Compound & Space group & Functional & Fermi-level density of states D(E$_{F}$) of the bulk crystal [states/(eV atom)] \\
\hline
Ta$_{2}$N (ditantalum nitride) & P-3m1, No. 164 & r2SCAN meta-GGA & 0.380 \\